Computed values

MgBeGe2P4 in I-4 (-1.2% biaxial strain in the (001) plane) was studied in GGA-PBEsol (remark: without LO-TO splitting), where its highest phonon wavenumber at q = 0 (without LO–TO splitting) equals 549 cm-1.
Al3P2As in Imm2 (+0.5% biaxial strain in the (100) plane) was studied in GFN1-xTB (tight binding), where its strain energy equals 0.465 meV atom⁻¹ and its mean biaxial stress (tension positive) equals 0.683 GPa.
antiperovskite Sr3SnO (+1.6% uniaxial strain along [001], other dimensions held) was studied in optPBE-vdW, where its strain energy equals 1.710 meV atom⁻¹ and its tension-positive uniaxial stress equals 1.338 GPa.
Within r²SCAN, hexagonal MnPtGa in P63/mmc is found to have a min. optical phonon freq. at Γ (imag. as negative) of 62.92 cm-1.
Ag (+0.75% biaxial strain in the (110) plane) was studied in DFT-LDA, where its DOS within ~0.2 eV of E_F equals 0.257 states/eV per atom, its Fermi velocity averaged over the Fermi surface equals 14.35 10⁵ m/s, its unscreened plasma energy averaged over polarisation directions equals 9.345 eV, its ρ_0λ averaged over transport directions equals 8.186 10⁻¹⁶ Ω m², its strain energy equals 1.033 meV atom⁻¹ and its mean biaxial stress (tension positive) equals 1.503 GPa. In experiments on unstrained Ag (Fm-3m), the plasma energy is 9.17 eV (Drude fit to measured dielectric function).
NaBO2 in Cmc21 (+3% uniaxial strain along [010]) was studied in HSE, where its lattice constant a equals 3.948 angstrom, its b-axis lattice constant equals 11.90 angstrom, its c-axis lattice parameter equals 4.454 angstrom, its volumetric mass density equals 2.088 g/cm^3, its mean nearest-neighbour distance equals 1.582 angstrom and its distance from sodium to the closest atom in its first coordination shell equals 2.281 angstrom. Measurements on unstrained NaBO2 (R-3c) find a density of 2464 kg/m³ (298 K).
LiSc2NbO6 in R3 was studied in MACE-MPA-0 (machine-learned potential), where its G_Hill equals 58.20 GPa, its polycrystalline Young's modulus (Hill) equals 144.2 GPa, its single-crystal elastic constant C11 equals 211.2 GPa, its single-crystal elastic constant C12 equals 83.64 GPa, its single-crystal elastic constant C13 equals 34.50 GPa and its single-crystal elastic constant C33 equals 136.7 GPa.
PdPt2Bi2 in R-3m (+2% biaxial strain in the (0001) plane) was studied in HSE, where its DOS within ~0.2 eV of E_F equals 0.348 states/eV per atom, its strain energy equals 8.797 meV atom⁻¹ and its mean biaxial stress (tension positive) equals 3.282 GPa.
ordered RaBe2As1.5P0.5 in Amm2 was studied in HSE, where its formation energy equals -0.7 eV per atom.
Within r2SCAN-L, Ti3Mg2 in R-3m is found to have a total magnetic moment per atom of 0.4 μB/atom.
Within OFR2, TaRhAgCu in F-43m is found to have a DOS within ~0.2 eV of E_F of 0.921 states/eV per atom and a Fermi velocity averaged over the Fermi surface of 2.745 10⁵ m/s.
Within GGA-PBEsol, ordered Ge0.5Sn0.5S0.75Se0.25 in R3m is found to have a formation energy of -0.4 eV per atom.
Within r²SCAN, Ti4SiCN2 in Pmm2 (remark: doubtful: the average over energy may be far from the value at the Fermi level itself, and can even change the other way) is found to have a DOS within ~0.2 eV of E_F of 0.429 states/eV per atom.
Pb2Si3C3 in Pm was studied in rVV10, where its formation energy equals 0.4 eV per atom.
Within GGA-PBEsol, MgCuPtZn3 in Amm2 is found to have a DOS within ~0.4 eV of E_F of 0.352 states/eV per atom, a highest zone-center phonon frequency of the computed cell of 308.0 cm-1 and an enthalpy of mixing ΔH_mix from the P6/mmm end members MgPt2Zn3 and MgCu2Zn3 of -24.34 meV atom⁻¹.
BiSb5As3Se3 in Cm was studied in GGA-PBEsol, where its volume per atom equals 25 A^3/atom.
InS in Pnnm was studied in GGA-PBEsol, where its ε_s equals 19.
Cu2NiSiS4 in I-42m was studied in DFT-LDA (remark: not the ground state), where its total magnetic moment per atom equals 0.1 μB/atom.
Ni2CuGa in I-4m2 was studied in LDA (VWN), where its DOS within ~0.2 eV of E_F equals 0.543 states/eV per atom and its Fermi velocity averaged over the Fermi surface equals 4.790 10⁵ m/s.
Within r²SCAN, ScIr2Ga in Fm-3m is found to have a DOS within ~0.2 eV of E_F of 0.093 states/eV per atom.
ScAl5N6 in P31m was studied in DFT-LDA, where its volume per atom equals 11 A^3/atom.
HfMoTi2N4 in Pmmm (on the lattice of HfZrTi2N4) was studied in HSE, where its DOS within ~0.2 eV of E_F equals 0.307 states/eV per atom.
IrSi in P4/nmm was studied in r²SCAN, where its min. optical phonon freq. at Γ (imag. as negative) equals 88.35 cm-1.
Ag2CuAsTe4 in I-4 (+1% biaxial strain in the (110) plane) was studied in HISS (remark: doubtful), where its calculated energy gap equals 0.6 eV.